DFT results

The (100) facet of yttrium rhodium silicide (Y₃RhSi₂) [Pnma, orthorhombic] (top layer Si, then Y) was studied in r²SCAN, where its workfunction equals 3.38 eV.